Relaxed structures from a DFT study of SiHI2 adsorbed on Si-terminated C54-TiSi2(111) precovered with 10.3 CH3 per nm²

They can include metastable forms and reference structures, such as a clean host or a free molecule. Learned potentials proposed many of the starting structures, and made any amorphous part.

A slab (C14H43I2Si49Ti24), relaxed in rev-vdW-DF2 with the first 30 atoms held:
132
Lattice="11.8869 0 0 -3.2621 11.4608 0 0 0 25" pbc="T T F"
Si 0.07 2.651 6
Si 6.014 2.651 6
Si 2.945 6.471 6
Si 8.889 6.471 6
Si -0.123 10.292 6
Si 5.82 10.292 6
Si 3.042 1.896 6.934
Si 8.986 1.896 6.934
Si -0.026 5.716 6.934
Si 5.917 5.716 6.934
Si 2.849 9.536 6.934
Si 8.792 9.536 6.934
Ti 5.072 0.384 7.256
Ti 11.016 0.384 7.256
Ti 2.004 4.204 7.256
Ti 7.947 4.204 7.256
Ti -1.065 8.024 7.256
Ti 4.879 8.024 7.256
Ti -0.968 3.448 8.19
Ti 4.975 3.448 8.19
Ti 1.907 7.269 8.19
Ti 7.85 7.269 8.19
Ti -1.162 11.089 8.19
Ti 4.782 11.089 8.19
Si 1.062 1.936 8.512
Si 7.005 1.936 8.512
Si 3.937 5.757 8.512
Si 9.88 5.757 8.512
Si 0.868 9.577 8.512
Si 6.812 9.577 8.512
Si 4.028 1.219 9.411
Si 0.949 5.023 9.45
Si 3.773 8.813 9.439
Si 9.946 1.223 9.482
Si 6.933 5.008 9.484
Si -2.166 8.853 9.45
Si 2.938 3.416 9.686
Si 5.788 7.236 9.699
Si -0.161 7.252 9.704
Si 2.7 11.068 9.672
Si 8.664 11.118 9.74
Si 8.931 3.442 9.803
Si 6.005 2.752 10.535
Si -0.231 10.317 10.479
Si 5.689 10.334 10.528
Si 2.804 6.476 10.632
Si -0.017 2.613 10.733
Si 8.745 6.554 10.799
Ti 7.863 1.107 11.018
Ti -1.055 5.053 11.045
Ti 2.122 1.138 11.118
Ti 4.887 4.965 11.134
Ti 1.732 8.786 11.098
Ti 7.683 8.848 11.073
Ti 1.912 4.256 11.79
Ti 4.694 7.973 11.848
Ti -1.166 8.132 11.838
Ti 5.039 0.413 11.866
Ti 10.757 0.378 11.899
Si 3.975 2.713 12.103
Ti 8.078 4.13 12.077
Si 3.719 10.316 12.221
Si -2.351 10.411 12.316
Si 6.719 6.429 12.455
Si 0.637 6.32 12.732
Si 10.729 3.159 12.805
Si 0.042 10.241 12.935
Si 6.113 9.83 13.031
H 1.735 1.629 13.115
Si 6.24 2.554 13.094
Si 9.649 5.977 13.12
Si 8.939 1.745 13.254
C 2.412 2.513 13.286
Si 3.371 5.802 13.273
H 1.747 3.364 13.591
H 2.274 8.155 13.649
H 4.033 8.377 13.738
C 3.207 7.629 13.898
H -1.514 8.469 13.864
H 5.421 0.113 13.988
H 11.261 0.374 13.972
C 3.039 10.883 13.951
C -2.973 11.179 14
C 9.639 7.657 14.074
H 8.651 8.127 14.098
H 2.901 2.272 14.247
H 8.169 4.151 14.325
C 6.442 6.602 14.373
H 1.069 0.332 14.47
C -0.294 3.176 14.533
H 2.736 10.008 14.537
H 3.837 11.408 14.48
C 8.904 4.955 14.572
H 5.533 7.176 14.578
H 0.32 2.283 14.687
H 0.336 4.057 14.7
C 0.514 6.537 14.688
H 8.648 10.379 14.706
H 6.289 5.592 14.777
H 4.381 4.131 14.865
H 7.24 7.091 14.938
C 0.045 10.329 14.864
C 5.972 2.458 15.015
C 3.702 4.978 14.971
H 3.237 7.518 14.995
H 0.409 7.589 14.983
C 6.151 9.759 14.952
H 9.704 4.456 15.125
H -0.35 5.997 15.099
H -1.979 7.373 15.102
C 8.953 1.575 15.164
H 4.904 2.296 15.226
H 1.393 6.131 15.204
H 0.197 11.354 15.235
H 10.857 3.148 15.345
H 8.394 5.639 15.253
H 6.907 9.034 15.286
H 0.857 9.704 15.265
H -0.896 9.961 15.296
H 2.761 4.577 15.385
H 5.182 9.438 15.366
H 6.425 10.713 15.413
H 8.279 0.802 15.548
H 9.962 1.293 15.508
H 6.508 1.63 15.482
H 6.287 3.383 15.523
H 8.687 2.515 15.667
H 4.126 5.665 15.717
I 2.219 1.753 17.288
Si -0.03 0.449 17.582
I -2.655 9.386 17.66
H -0.059 0.618 19.095

A slab (C14H43I2Si49Ti24), relaxed in rev-vdW-DF2 with the first 30 atoms held:
132
Lattice="11.8869 0 0 -3.2621 11.4608 0 0 0 25" pbc="T T F"
Si 0.07 2.651 6
Si 6.014 2.651 6
Si 2.945 6.471 6
Si 8.889 6.471 6
Si -0.123 10.292 6
Si 5.82 10.292 6
Si 3.042 1.896 6.934
Si 8.986 1.896 6.934
Si -0.026 5.716 6.934
Si 5.917 5.716 6.934
Si 2.849 9.536 6.934
Si 8.792 9.536 6.934
Ti 5.072 0.384 7.256
Ti 11.016 0.384 7.256
Ti 2.004 4.204 7.256
Ti 7.947 4.204 7.256
Ti -1.065 8.024 7.256
Ti 4.879 8.024 7.256
Ti -0.968 3.448 8.19
Ti 4.975 3.448 8.19
Ti 1.907 7.269 8.19
Ti 7.85 7.269 8.19
Ti -1.162 11.089 8.19
Ti 4.782 11.089 8.19
Si 1.062 1.936 8.512
Si 7.005 1.936 8.512
Si 3.937 5.757 8.512
Si 9.88 5.757 8.512
Si 0.868 9.577 8.512
Si 6.812 9.577 8.512
Si 4.029 1.219 9.411
Si 0.95 5.022 9.45
Si 3.772 8.812 9.439
Si 9.947 1.222 9.482
Si 6.933 5.007 9.484
Si -2.166 8.852 9.45
Si 2.938 3.415 9.685
Si 5.788 7.235 9.698
Si -0.161 7.251 9.704
Si 2.7 11.068 9.672
Si 8.663 11.117 9.74
Si 8.931 3.441 9.802
Si 6.006 2.751 10.536
Si -0.231 10.316 10.48
Si 5.688 10.332 10.528
Si 2.803 6.474 10.632
Si -0.017 2.611 10.734
Si 8.745 6.552 10.799
Ti 7.863 1.106 11.018
Ti -1.054 5.051 11.044
Ti 2.122 1.137 11.119
Ti 4.886 4.964 11.133
Ti 1.732 8.785 11.099
Ti 7.684 8.847 11.072
Ti 1.911 4.254 11.79
Ti 4.693 7.972 11.847
Ti -1.166 8.13 11.838
Ti 5.039 0.411 11.867
Ti 10.757 0.375 11.899
Si 3.976 2.712 12.102
Ti 8.077 4.127 12.077
Si 3.719 10.315 12.223
Si -2.349 10.409 12.315
Si 6.719 6.429 12.451
Si 0.634 6.314 12.734
Si 10.727 3.157 12.804
Si 0.044 10.236 12.936
Si 6.113 9.826 13.032
H 1.737 1.626 13.115
Si 6.241 2.551 13.096
Si 9.652 5.974 13.12
Si 8.938 1.742 13.254
C 2.413 2.511 13.286
Si 3.371 5.799 13.273
H 1.748 3.361 13.591
H 2.271 8.152 13.641
H 4.03 8.371 13.742
C 3.202 7.626 13.897
H -1.514 8.468 13.864
H 5.422 0.11 13.99
H 11.263 0.371 13.972
C 3.039 10.88 13.954
C -2.971 11.175 14
C 9.639 7.655 14.074
H 8.652 8.123 14.097
H 2.904 2.27 14.246
H 8.172 4.149 14.325
C 6.443 6.597 14.37
H 1.072 0.328 14.47
C -0.295 3.172 14.533
H 2.734 10.005 14.539
H 3.837 11.403 14.483
C 8.906 4.953 14.572
H 5.534 7.17 14.576
H 0.319 2.278 14.686
H 0.335 4.052 14.7
C 0.509 6.527 14.688
H 8.65 10.375 14.705
H 6.291 5.586 14.77
H 4.375 4.125 14.87
H 7.241 7.084 14.936
C 0.05 10.317 14.865
C 5.972 2.456 15.018
C 3.702 4.977 14.972
H 3.223 7.517 14.995
H 0.409 7.578 14.986
C 6.154 9.752 14.952
H 9.707 4.453 15.123
H -0.358 5.99 15.097
H -1.977 7.37 15.102
C 8.954 1.57 15.164
H 4.904 2.291 15.23
H 1.385 6.115 15.204
H 0.22 11.337 15.24
H 10.856 3.142 15.344
H 8.398 5.637 15.254
H 6.911 9.028 15.284
H 0.851 9.675 15.262
H -0.897 9.962 15.297
H 2.759 4.584 15.39
H 5.186 9.43 15.367
H 6.428 10.707 15.413
H 8.279 0.796 15.547
H 9.962 1.286 15.507
H 6.511 1.63 15.487
H 6.285 3.383 15.523
H 8.69 2.51 15.668
H 4.131 5.664 15.716
I 2.215 1.743 17.282
Si -0.032 0.439 17.582
I -2.65 9.378 17.664
H -0.061 0.612 19.094

A slab (C14H43I2Si49Ti24), relaxed in rev-vdW-DF2 with the first 30 atoms held:
132
Lattice="11.8869 0 0 -3.2621 11.4608 0 0 0 25" pbc="T T F"
Si 0.07 2.651 6
Si 6.014 2.651 6
Si 2.945 6.471 6
Si 8.889 6.471 6
Si -0.123 10.292 6
Si 5.82 10.292 6
Si 3.042 1.896 6.934
Si 8.986 1.896 6.934
Si -0.026 5.716 6.934
Si 5.917 5.716 6.934
Si 2.849 9.536 6.934
Si 8.792 9.536 6.934
Ti 5.072 0.384 7.256
Ti 11.016 0.384 7.256
Ti 2.004 4.204 7.256
Ti 7.947 4.204 7.256
Ti -1.065 8.024 7.256
Ti 4.879 8.024 7.256
Ti -0.968 3.448 8.19
Ti 4.975 3.448 8.19
Ti 1.907 7.269 8.19
Ti 7.85 7.269 8.19
Ti -1.162 11.089 8.19
Ti 4.782 11.089 8.19
Si 1.062 1.936 8.512
Si 7.005 1.936 8.512
Si 3.937 5.757 8.512
Si 9.88 5.757 8.512
Si 0.868 9.577 8.512
Si 6.812 9.577 8.512
Si 4.028 1.218 9.411
Si 0.949 5.025 9.448
Si 3.771 8.813 9.44
Si 9.946 1.222 9.48
Si 6.933 5.006 9.482
Si -2.166 8.852 9.451
Si 2.939 3.415 9.685
Si 5.787 7.235 9.697
Si -0.161 7.253 9.706
Si 2.699 11.069 9.674
Si 8.664 11.118 9.739
Si 8.931 3.442 9.803
Si 6.004 2.75 10.538
Si -0.23 10.317 10.481
Si 5.685 10.331 10.525
Si 2.804 6.48 10.632
Si -0.016 2.613 10.73
Si 8.748 6.555 10.807
Ti 7.861 1.107 11.019
Ti -1.055 5.052 11.046
Ti 2.123 1.139 11.12
Ti 4.885 4.963 11.125
Ti 1.732 8.788 11.104
Ti 7.681 8.844 11.069
Ti 1.915 4.256 11.786
Ti 4.697 7.978 11.845
Ti -1.161 8.137 11.841
Ti 5.037 0.409 11.87
Ti 10.752 0.375 11.893
Si 3.978 2.713 12.116
Ti 8.085 4.126 12.081
Si 3.72 10.32 12.234
Si -2.354 10.409 12.299
Si 6.72 6.427 12.444
Si 0.645 6.32 12.725
Si 10.725 3.15 12.798
Si 6.111 9.837 13.034
Si 0.028 10.258 12.952
H 1.733 1.644 13.112
Si 6.249 2.542 13.099
Si 9.661 5.978 13.127
Si 8.942 1.73 13.26
C 2.414 2.525 13.287
Si 3.39 5.805 13.257
H 1.748 3.381 13.584
H 2.285 8.152 13.642
H 4.045 8.372 13.745
H 11.254 0.392 13.941
C 3.217 7.625 13.894
H -1.514 8.475 13.872
H 5.41 0.104 13.998
C 3.027 10.873 13.966
C -2.982 11.195 13.968
C 9.649 7.658 14.094
H 8.657 8.117 14.12
H 2.873 2.284 14.271
H 8.201 4.139 14.336
H 1.057 0.352 14.439
C 6.451 6.586 14.364
C -0.296 3.174 14.521
H 2.717 9.993 14.54
H 3.82 11.393 14.507
C 8.923 4.954 14.582
H 5.543 7.157 14.578
H 0.33 2.288 14.675
H 0.323 4.061 14.69
C 0.533 6.542 14.677
H 8.635 10.408 14.685
H 4.382 4.106 14.825
H 6.304 5.574 14.762
C 3.729 4.971 14.942
H 7.254 7.071 14.924
C -0.003 10.372 14.889
C 5.984 2.453 15.023
H 3.238 7.504 14.99
H 0.439 7.596 14.97
C 6.162 9.741 14.959
H 9.731 4.468 15.135
H -0.33 6.006 15.095
H -1.951 7.361 15.114
C 8.975 1.556 15.175
H 4.916 2.281 15.235
H 1.406 6.125 15.195
H 0.104 11.417 15.227
H 10.861 3.143 15.337
H 8.405 5.632 15.262
H 6.91 9.001 15.272
H 0.825 9.789 15.32
H -0.941 9.986 15.312
H 2.781 4.601 15.37
H 5.192 9.42 15.373
H 6.442 10.688 15.427
H 9.988 1.276 15.5
H 6.531 1.634 15.496
H 6.289 3.384 15.523
H 8.302 0.783 15.56
H 8.715 2.496 15.682
H 4.175 5.644 15.689
Si 2.159 1.878 17.062
I 0.375 0.121 17.695
I 1.171 4.065 17.982
H 3.103 1.594 18.219

A slab (C14H43I2Si49Ti24), relaxed in rev-vdW-DF2 with the first 30 atoms held:
132
Lattice="11.8869 0 0 -3.2621 11.4608 0 0 0 25" pbc="T T F"
Si 0.07 2.651 6
Si 6.014 2.651 6
Si 2.945 6.471 6
Si 8.889 6.471 6
Si -0.123 10.292 6
Si 5.82 10.292 6
Si 3.042 1.896 6.934
Si 8.986 1.896 6.934
Si -0.026 5.716 6.934
Si 5.917 5.716 6.934
Si 2.849 9.536 6.934
Si 8.792 9.536 6.934
Ti 5.072 0.384 7.256
Ti 11.016 0.384 7.256
Ti 2.004 4.204 7.256
Ti 7.947 4.204 7.256
Ti -1.065 8.024 7.256
Ti 4.879 8.024 7.256
Ti -0.968 3.448 8.19
Ti 4.975 3.448 8.19
Ti 1.907 7.269 8.19
Ti 7.85 7.269 8.19
Ti -1.162 11.089 8.19
Ti 4.782 11.089 8.19
Si 1.062 1.936 8.512
Si 7.005 1.936 8.512
Si 3.937 5.757 8.512
Si 9.88 5.757 8.512
Si 0.868 9.577 8.512
Si 6.812 9.577 8.512
Si 4.027 1.218 9.411
Si 0.949 5.023 9.45
Si 3.773 8.812 9.44
Si 9.947 1.223 9.482
Si 6.933 5.007 9.483
Si -2.166 8.853 9.451
Si 2.937 3.416 9.685
Si 5.788 7.236 9.7
Si -0.16 7.253 9.705
Si 2.699 11.068 9.671
Si 8.663 11.118 9.741
Si 8.931 3.442 9.802
Si 6.004 2.751 10.534
Si -0.231 10.315 10.479
Si 5.69 10.334 10.528
Si 2.804 6.476 10.631
Si -0.017 2.611 10.735
Si 8.747 6.554 10.8
Ti 7.862 1.107 11.015
Ti -1.054 5.051 11.045
Ti 2.123 1.136 11.12
Ti 4.886 4.964 11.133
Ti 1.733 8.786 11.1
Ti 7.685 8.847 11.072
Ti 1.911 4.254 11.79
Ti -1.165 8.132 11.839
Ti 5.041 0.414 11.864
Ti 10.756 0.377 11.901
Ti 4.694 7.971 11.851
Si 3.974 2.712 12.102
Ti 8.079 4.13 12.077
Si 3.722 10.318 12.22
Si -2.353 10.41 12.323
Si 6.724 6.433 12.444
Si 0.634 6.315 12.735
Si 10.732 3.161 12.809
Si 0.042 10.242 12.933
Si 6.114 9.829 13.032
H 1.74 1.624 13.12
Si 6.238 2.557 13.093
Si 9.654 5.975 13.122
Si 8.939 1.75 13.248
C 2.414 2.511 13.287
Si 3.369 5.804 13.27
H 1.747 3.36 13.593
H 2.264 8.159 13.628
H 4.024 8.381 13.736
C 3.196 7.633 13.887
H -1.503 8.463 13.87
H 5.424 0.113 13.987
H 11.26 0.375 13.971
C 3.041 10.883 13.95
C -2.974 11.179 14.005
C 9.646 7.654 14.078
H 8.66 8.127 14.101
H 2.908 2.273 14.248
H 8.155 4.155 14.317
C 6.439 6.613 14.36
H 1.065 0.335 14.478
C -0.294 3.179 14.54
H 2.736 10.008 14.534
H 3.839 11.406 14.48
C 8.894 4.955 14.569
H 5.53 7.188 14.561
H 0.313 2.282 14.702
H 0.343 4.055 14.702
C 0.515 6.527 14.691
H 8.645 10.385 14.716
H 6.284 5.606 14.768
H 4.411 4.16 14.869
H 7.237 7.104 14.925
C 0.051 10.328 14.861
C 5.97 2.46 15.015
C 3.708 4.986 14.969
H 3.212 7.525 14.985
H 0.419 7.579 14.989
C 6.149 9.758 14.954
H 9.688 4.45 15.126
H -0.354 5.994 15.101
H -1.973 7.367 15.106
C 8.947 1.583 15.16
H 4.9 2.311 15.226
H 8.384 5.643 15.247
H 1.39 6.111 15.205
H 0.219 11.35 15.234
H 10.855 3.164 15.35
H 6.925 9.058 15.294
H 0.851 9.689 15.262
H -0.897 9.974 15.293
H 2.776 4.557 15.377
H 5.188 9.411 15.366
H 6.392 10.723 15.408
H 8.274 0.809 15.545
H 9.958 1.304 15.493
H 6.494 1.622 15.48
H 6.297 3.378 15.527
H 8.681 2.523 15.662
H 4.106 5.684 15.721
H 11.313 0.602 16.797
I 2.278 1.765 17.255
I -2.569 9.356 17.648
Si 0.196 0.417 18.115

A slab (C14H43I2Si49Ti24), relaxed in rev-vdW-DF2 with the first 30 atoms held:
132
Lattice="11.8869 0 0 -3.2621 11.4608 0 0 0 25" pbc="T T F"
Si 0.07 2.651 6
Si 6.014 2.651 6
Si 2.945 6.471 6
Si 8.889 6.471 6
Si -0.123 10.292 6
Si 5.82 10.292 6
Si 3.042 1.896 6.934
Si 8.986 1.896 6.934
Si -0.026 5.716 6.934
Si 5.917 5.716 6.934
Si 2.849 9.536 6.934
Si 8.792 9.536 6.934
Ti 5.072 0.384 7.256
Ti 11.016 0.384 7.256
Ti 2.004 4.204 7.256
Ti 7.947 4.204 7.256
Ti -1.065 8.024 7.256
Ti 4.879 8.024 7.256
Ti -0.968 3.448 8.19
Ti 4.975 3.448 8.19
Ti 1.907 7.269 8.19
Ti 7.85 7.269 8.19
Ti -1.162 11.089 8.19
Ti 4.782 11.089 8.19
Si 1.062 1.936 8.512
Si 7.005 1.936 8.512
Si 3.937 5.757 8.512
Si 9.88 5.757 8.512
Si 0.868 9.577 8.512
Si 6.812 9.577 8.512
Si 9.912 1.198 9.446
Si 0.939 5.003 9.434
Si -2.154 8.862 9.415
Si 4.003 1.273 9.463
Si 6.763 5.017 9.483
Si 3.827 8.831 9.477
Si -0.21 7.289 9.642
Si 8.839 3.445 9.681
Si 2.745 11.093 9.718
Si 8.634 11.082 9.669
Si 2.965 3.507 9.803
Si 5.84 7.315 9.859
Si 8.623 6.399 10.382
Si 5.924 2.642 10.541
Si -0.121 10.421 10.479
Si 0.005 2.724 10.598
Si 2.993 6.522 10.741
Si 5.714 10.243 10.722
Ti -1.124 5 10.924
Ti 1.748 8.799 11.028
Ti 7.806 8.747 11.146
Ti 2.063 1.212 11.206
Ti 7.999 1.172 11.171
Ti 4.929 4.892 11.45
Ti 10.816 0.413 11.841
Si 0.811 6.447 11.803
Ti 4.967 0.465 11.851
Ti 7.881 4.287 11.855
Si -2.232 10.37 11.922
Ti 1.841 4.149 12.012
Ti -1.024 8.06 11.98
Si 9.943 2.795 12.133
Ti 4.757 8.041 12.104
Si 3.568 10.312 12.211
Si 8.95 6.613 12.604
Si 3.722 2.504 12.935
Si 6.182 2.661 12.987
Si -0.106 10.322 13.011
Si 0.374 2.144 13.092
Si 6.563 6.411 13.09
H 8.048 0.931 13.195
H 7.654 9.229 13.234
C 9.096 0.519 13.276
C 8.315 10.136 13.285
H 1.813 7.608 13.547
H 3.358 8.388 13.49
H 5.683 10.9 13.537
H 0.778 4.532 13.709
Si 3.427 5.65 13.715
H 7.691 10.969 13.684
C 9.463 3.648 13.789
H 5.254 0.296 13.864
H 8.509 4.232 13.869
C 2.857 7.462 13.877
C 2.779 10.95 13.892
H 10.246 4.364 14.054
H 9 9.929 14.116
H 9.446 1.022 14.191
C 1.665 4.918 14.287
H 2.299 10.108 14.407
H 3.553 11.378 14.54
H 2.153 0.383 14.625
H 9.389 2.917 14.603
Si 5.469 8.954 14.556
H 1.254 5.81 14.785
Si -0.967 7.569 14.776
C -0.579 10.902 14.777
C 3.569 2.411 14.858
C 6.615 2.498 14.876
C 0.086 2.037 15.005
H 7.641 2.131 15.002
C 7.071 6.281 14.966
H 2.841 7.626 14.961
H 1.849 4.17 15.064
H 8.017 6.812 15.12
H 4.035 1.488 15.215
H 11.007 1.544 15.194
H 2.527 2.396 15.189
H 7.272 5.237 15.243
H -2.098 8.4 15.33
H -1.243 10.2 15.296
H 5.952 1.813 15.414
H 4.068 3.236 15.361
H 6.555 3.478 15.365
H 7.953 8.882 15.405
H 0.285 11.067 15.428
H 0.846 1.435 15.519
H 0.046 3.028 15.48
C 4.182 5.473 15.481
H 5.063 4.837 15.581
H 6.365 6.678 15.703
C 6.986 9.295 15.692
H 4.456 6.478 15.82
H 7.097 10.385 15.827
H 3.226 9.325 15.886
C 4.303 9.272 16.036
H 3.405 5.113 16.171
I -1.51 5.597 16.409
H 4.639 10.221 16.491
I 0.741 8.396 16.61
H 6.729 8.883 16.68
H 4.495 8.495 16.797
